First-principles data

CaMg3Cu3 [No. 176], (0001) facet, thickness t = 6.3 Å / DFT (r2SCAN) / mean density of states in a window of roughly ±0.2 eV centred on E_F 0.505 states/eV per atom
Sc2Zr3N4 [No. 164] / r2SCAN+D3(BJ)-ATM (remark: doubtful: the average over energy may be far from the value at the Fermi level itself, and can even change the other way) / mean density of states in a window of roughly ±0.2 eV centred on E_F 0.346 states/eV per atom
Pt2Ni3B2 [C2/m] / r2SCAN+rVV10 / mean density of states in a window of roughly ±0.2 eV centred on E_F 0.452 states/eV per atom
TaW2Mo [No. 225], (110) facet, thickness t = 4.5 Å / SOGGA / mean density of states in a window of roughly ±0.2 eV centred on E_F 0.956 states/eV per atom
NbNiGe [No. 139], (001) facet, thickness t = 6.4 Å / HSEsol / mean density of states in a window of roughly ±0.2 eV centred on E_F 0.256 states/eV per atom
MgRuO4 [No. 13], (001) facet, thickness t = 5.0 Å / BEEF-vdW / mean density of states in a window of roughly ±0.2 eV centred on E_F 0.536 states/eV per atom
YRh2B2C [No. 139], (100) facet, thickness t = 9.4 Å / SCAN+rVV10 / mean density of states in a window of roughly ±0.2 eV centred on E_F 0.275 states/eV per atom
TaWS2Se2 [No. 8], isolated sheet, 2 layers thick / HSE06+D3(BJ) / mean density of states in a window of roughly ±0.2 eV centred on E_F 0.318 states/eV per atom
Hf3SnSe6Te2 [No. 8], isolated sheet, 2 layers thick / BEEF-vdW / mean density of states in a window of roughly ±0.2 eV centred on E_F 0.184 states/eV per atom
NbRu5 [No. 65], (100) facet, thickness t = 3.8 Å / optB88-vdW / mean density of states in a window of roughly ±0.2 eV centred on E_F 1.611 states/eV per atom
Ti3CN2 [No. 63], (001) facet, thickness t = 8.5 Å / HISS / mean density of states in a window of roughly ±0.2 eV centred on E_F 0.233 states/eV per atom
Sc2Ge [No. 129], (100) facet, thickness t = 10.1 Å / DFT-LDA / mean density of states in a window of roughly ±0.2 eV centred on E_F 1.171 states/eV per atom